{"formula": "Sc5SbSe4", "sg": "Immm, No. 71", "xc": "r2SCAN+rVV10", "elongation of the equilibrium crystal habit": 1.09, "flatness of the equilibrium crystal habit": 1, "mean surface energy of the equilibrium morphology [J m-2]": 0.64, "E_form (5 nm NP) [eV/atom]": -1.554, "equilibrium morphology sphericity": 0.81}
{"formula": "Mg3HgTe4", "sg": "I-42m, No. 121", "xc": "r²SCAN", "ΔE_f [eV/atom]": -0.84}
{"formula": "YFe2Co2B", "sg": "Cmmm, No. 65", "xc": "r²SCAN", "total magnetic moment per atom [Bohr magnetons per atom]": 0.00, "observed": "YFe2Co2B (P6/mmm): saturation moment per atom = 0.917 μB"}
{"formula": "Sc3TlB(210)", "sg": "Pm-3m, No. 221", "xc": "GGA-PBEsol", "surface formation energy [J m-2]": 1.58}